Simulation summary

- a Si vacancy with added H near the interface of nitrided SiO2 on 4H-SiC(11-20), 2.2 Å into the 4H-SiC from interface 1: hybrid DFT (HSE06) (remark: one site in one model; a metastable level; the passivant doesn't stay bonded at the defect; the defect moves or rebonds away from this site; includes a wider rearrangement of the stack; its depth differs with its charge; this method missed its lab check) thermodynamic transition level ε(+2/+1) relative to the 4H-SiC valence band maximum 1.27 eV